With DFT (PBEsol), we obtain for CsIrO2 [R-3m] a calculated direct band gap of 1.626 eV.
With evGW0@r2SCAN, we obtain for SnPbSeTe [P63mc] a calculated direct band gap of 1.250 eV.
With DD-r2SCANH, we obtain for TeZn (uniaxial [111] strain of +0.8%) a calculated direct band gap of 2.448 eV. In the lab, unstrained TeZn (zinc blende, F-43m) shows a band gap of 2.25 eV.
Calculations on ordered Sc0.5Ga0.5N [R-3m] (uniaxial [11-20] strain of +0.8%) with DFT (PBEsol) yield a calculated direct band gap of 2.835 eV.
Calculations on Ga2SSe2 [I41md] with r2SCAN+rVV10 yield a calculated direct band gap of 2.342 eV.
With RS-DDH, we obtain for Tl2HSBr [P21/m] (+2% uniaxial strain along [100], other dimensions held) a calculated direct band gap of 2.814 eV.
With SCAN, we obtain for ordered OsSi0.75Ge0.25 [R3] a calculated direct band gap of 0.643 eV.
Calculations on AlCdNO [Pmc21] with DD-RSH-CAM yield a calculated direct band gap of 3.445 eV.